DFT results

An In atom (bonded to 4 O at 2.17 to 2.31 Å and 1 Zn at 2.65 Å; 1.9 Å from the defect's centre; 1.4 Å into the amorphous In3GaZn2O8 from the interface) at an O vacancy (charge 0; 0.4 Å into the amorphous HfO2 from the interface) in a stack of amorphous HfO$_{2}$ film on amorphous In$_{3}$GaZn$_{2}$O$_{8}$ was studied in hybrid DFT (HSE06) (remark: one small model of the interface), where its net charge on In from ground-state IAO population analysis equals 0.40 e.